{"compound": "monoclinic TaMo4", "space_group": "C2/m, #12", "method": "GGA-PBEsol", "volume [A^3/atom]": 15.7}
{"compound": "Mn2Fe3Co2", "space_group": "Cm", "system": "+3.6% shear strain between [010] and [001]", "method": "PET-OMat-S (machine-learned potential)", "strain energy per atom [meV atom⁻¹]": 3.289, "shearing stress [GPa]": 2.605}
{"compound": "tetragonal Ni3Ag3Sn2", "space_group": "P4mm, #99", "system": "-1.2% biaxial strain in the (001) plane", "method": "GGA-PBEsol", "remark": "doubtful", "strain energy per atom [meV atom⁻¹]": 0.589}
{"compound": "monoclinic ScCrW4", "space_group": "Cm, #8", "method": "mBEEF", "density of electronic states g(E) within roughly 0.2 eV on either side of the Fermi level [states/eV per atom]": 0.682}
{"compound": "tetragonal Al4C2SSe", "space_group": "I-4, #82", "method": "GGA-PBEsol", "remark": "without LO-TO splitting", "highest optical phonon frequency at Γ [cm-1]": 756}
{"compound": "Fe2PtNi3", "space_group": "P4/mmm", "system": "-2.4% biaxial strain in the (001) plane", "method": "r2SCAN meta-GGA", "total magnetic moment per atom [Bohr magnetons per atom]": 1.29}
{"compound": "monoclinic SrSn2NiF8", "space_group": "P2/m, #10", "system": "on the lattice of SrCo2NiF8", "method": "HISS", "CBM effective mass [m_0]": 0.61}
{"compound": "Ba3Sc4O9", "space_group": "R-3", "method": "GGA-PBEsol", "volume [A^3/atom]": 14.2}